Calculated properties

CsCl-type RuTi, neutral vacant ruthenium site (Va_Ru), in the ruthenium-rich limit, using a cell of 32 atoms; revTPSS (remark: doubtful: it includes the strain energy of another functional's geometry); E_f 3.19 eV
orthorhombic BaBr6Th (Pmma, no. 51), neutral vacant bromine site (Va_Br) (7-fold site), 32-atom supercell, referenced to the pure elements; rVV10 (remark: doubtful: this method may have relaxed the cell to another structure than the given one); E_f 3.33 eV
LiSbSe2 (R-3m), neutral Se vacancy, 28-atom cell, from the pure elements; PBE+D4; E_f 1.95 eV
orthorhombic GeO8SiSn2 (Cmm2, no. 35), neutral vacant oxygen site (Va_O) (site 4 of 4), 24-atom supercell, referenced to the pure elements; PBEsol; E_f 3.89 eV
tetragonal AlN4Sc3 (I4/mmm, no. 139), neutral scandium antisite on the aluminum site (Sc_Al), 32-atom supercell, referenced to the pure elements; r2SCAN; E_f -2.32 eV
Mo4SSe4Te3 (P3m1), neutral S vacancy, 48-atom cell, from the pure elements; LDA (remark: doubtful: it includes the strain energy of another functional's geometry); E_f 3.90 eV
monoclinic GeO6Si2 (C2, no. 5), neutral vacant germanium site (Va_Ge), 36-atom supercell, referenced to the pure elements; r²SCAN+D3(BJ) (remark: doubtful: it includes the strain energy of another functional's geometry); E_f 12.76 eV
β-silicon nitride, neutral vacant silicon site (Va_Si), in the nitrogen-rich limit, using a cell of 28 atoms; PET-OMat-S (machine-learned potential); E_f 8.52 eV